First-principles data

Within r2SCAN, Nb1 Pt2 Ta1 (Cmmm, orthorhombic) is found to have a reflectance (450 nm) of 56 %, a reflectance (550 nm) of 61 %, a reflectance (633 nm) of 63 % and a reflectance (650 nm) of 63 %.